First-principles data

Calculations on NiAs-type titanium arsenide (P6₃/mmc) (ε_biaxial = -0.8%, strain plane (0001)) with r2SCAN meta-GGA yield a density of states within about 0.4 eV of the Fermi energy of 0.725 states/eV per atom.
With optB86b-vdW, we obtain for the InLu₂Pd₂ (100) surface (P4/mbm) (d_slab = 3.8 Å) (remark: doubtful: it includes the strain energy of another functional's geometry) a γ_surf of 1.50 J m-2.
Calculations on a neutral missing Se atom (site 2 of 3) in Pd₂Se₃Te (P2₁) (24-atom cell, μi = μi(pure element)) with DFT (PBE) yield a formation energy of 1.51 eV.
With DFT (PBE), we obtain for GaIn₂N₅Sc₂ (R3m) a theoretical largest Eg near the Fermi energy of 1.796 eV and a theoretical ε(lowest unoccupied) − ε(highest occupied) of 1.796 eV.
With B3LYP+D4, we obtain for a neutral missing Al atom (site 1 of 3) in Al₃Na₇O₈ (P1̄) (36-atom simulation cell) a theoretical largest Eg near the Fermi energy of 1.848 eV, a theoretical ε(lowest unoccupied) − ε(highest occupied) of 1.359 eV, a total spin magnetic moment of the cell of 3 μ_B and a highest spin moment of any atom of 0.842 μ_B.
Calculations on As₅Ga₄In₂P (Pm) with DFT (PBE) yield a theoretical ε(lowest unoccupied) − ε(highest occupied) of 0.000 eV.
Calculations on a neutral missing O atom (site 1 of 5) in MoO₁₂W₃ (Pmm2) (32-atom simulation cell) with DFT (PBE) yield a theoretical largest Eg near the Fermi energy of 0.585 eV and a theoretical ε(lowest unoccupied) − ε(highest occupied) of 0.000 eV.
Calculations on a (11-20) film of MgTe (about 9 Å thick) with PW91 yield a valence band maximum below the vacuum level of 5.86 eV.
Calculations on TiMo3N2 (Imm2) with r2SCAN meta-GGA yield a density of states within about 0.2 eV of the Fermi energy of 0.349 states/eV per atom.
With DFT (PBEsol), we obtain for the MgN₂Ru (112̄0) surface (R3m) (d_slab = 6.5 Å) a work function φ of 3.78 eV.
With DFT (PBEsol), we obtain for the CrHfN₂W₂ (110) surface (P4mm) (d_slab = 8.6 Å) (remark: doubtful) a density of states within about 0.2 eV of the Fermi energy of 0.412 states/eV per atom.
With DFT (PBE), we obtain for the NiPtSi₂ (010) surface (Pmn2₁) (d_slab = 16.2 Å) a γ_surf of 1.74 J m-2.
Calculations on the L12 Au₃Pd (111) surface (d_slab = 9.5 Å) with DFT (PBEsol) (remark: doubtful) yield a density of states within about 0.2 eV of the Fermi energy of 0.401 states/eV per atom.
With DFT (PBEsol), we obtain for the PbFCl-type BrFSr (100) surface (d_slab = 6.3 Å) a conduction band minimum below the vacuum level of 1.65 eV.
With DFT (PBE), we obtain for Ni2In3 (P-3m1) a density of states within about 0.2 eV of the Fermi energy of 0.330 states/eV per atom.
With MACE-MPA-0 (machine-learned potential), we obtain for a neutral Hf vacancy (site 1 of 2) in Hf3Zr2N5 (R-3m) (40-atom cell, from the pure elements) a formation energy of 3.00 eV.
With DFT (PBE), we obtain for the (101) surface of WMoSi4 (P4/mmm) (11.9 Å film) (remark: doubtful: it includes the strain energy of another functional's geometry) a γ_surf of 2.21 J m-2.
With rev-vdW-DF2, we obtain for a neutral missing vanadium atom in MoSeTe₃V (P3m1) (24-atom simulation cell) an average displacement of first-nearest-neighbor atoms away from the defect site of 0.016 angstrom and a maximum change in position of a host atom of 0.035 angstrom.
Calculations on Nb₃Re₂Sc (Cm) with DFT (PBE) yield a density of states within about 0.4 eV of the Fermi energy of 0.576 states/eV per atom.
Calculations on substitutional Cd on the In site (site 1 of 5) in AlAs₆In₅ (P3m1) (on 1 of 15 sublattice sites) with DFT-LDA yield a unit-cell parameter a of 4.204 angstrom, a unit cell dimension c of 20.59 angstrom, an average nearest-neighbor distance at the 4-coordinate dopant site of 2.567 angstrom and a change in average atomic volume of -0.427 %.
With DFT (PBEsol), we obtain for the Ni₆Se₂Si (100) surface (I4mm) (d_slab = 7.1 Å) a work function φ of 4.81 eV.
With DFT (PBEsol), we obtain for the C49 hafnium digermanide (001) surface (d_slab = 5.6 Å) a density of states within about 0.2 eV of the Fermi energy of 0.478 states/eV per atom.
Calculations on a neutral O interstitial in Bi3SbSTe5 (P1) (30-atom cell, from the pure elements) with PBE+D3 (remark: doubtful: it includes the strain energy of another functional's geometry) yield a formation energy of -0.34 eV.
Calculations on Ga substituting for Ge in Si7Ge (Cm) (1 in 4) with DFT (PBEsol) yield a substitutional energy of 0.54 eV.
Calculations on a (10-10) film of ZnTe (about 11 Å thick) with DFT (PBEsol) yield a valence band maximum below the vacuum level of 5.16 eV.
Calculations on the GeSi₂ (112̄0) surface (P3m1) (slab thickness 5.9 Å, H-passivated) with PET-OMat-S (machine-learned potential) yield a surface energy referenced to the bulk and molecular H₂ of 0.121 J m-2.
With rev-vdW-DF2, we obtain for an isolated sheet of GeSb₂SeTe₃ (R3m) (2 ML) a mean NN distance of 2.935 angstrom, a thickness between the outermost atoms of 24.72 angstrom and an average spacing between adjacent layers of 13.71 angstrom.
With DFT (PBEsol), we obtain for a neutral Sn-on-Si antisite defect (next to 1 Si and 3 Sn) in Si₅Sn₃ (P4̄3m) (32-atom host supercell, Sn-rich regime) (remark: doubtful: it includes the strain energy of another functional's geometry) a formation energy of 0.26 eV.
With WC+SOC, we obtain for Ge₄Si₄TaTi₂Zr (C222) a density of states within about 0.4 eV of the Fermi energy of 0.297 states/eV per atom.
With PET-OMat-S (machine-learned potential), we obtain for CuScTe₂ (P3m1) a ΔHf of -0.76 eV atom⁻¹.
With DFT-LDA, we obtain for a neutral missing Al atom (site 2 of 2) in Al₂GaInN₄ (Pm) (32-atom simulation cell) a total spin magnetic moment of the cell of 3 μ_B and a highest spin moment of any atom of 0.670 μ_B.
Calculations on AgPb (Pm3̄m) with PET-OMat-S (machine-learned potential) (remark: without LO-TO splitting) yield a highest-frequency Γ mode without LO–TO splitting of 71 cm-1.